{"compound": "hydroxylated m-HfO2(-111) slab with 2.3 singly coordinated and 2.3 bridge-bonded OH groups per nm² of surface", "system": "surface Hf atom (bonded to 6 O, and to Cl of the adsorbate; 1.8 Å below the adsorbate-free surface's top heavy atom) beside the adsorbed product of the step O-HfCl3* + H2O → O-HfCl2(OH)* + HCl (earlier: HfCl4 binds at O-H and loses Cl as HCl), θ = 0.76 nm⁻²", "method": "r²SCAN on r²SCAN+rVV10 geometries", "remark": "the product may have lower forms", "Bader atomic charge q(Hf) in the electronic ground state [e]": 2.65, "QTAIM charge of Hf in the presence of the core hole, including the hole's charge [e]": 2.77}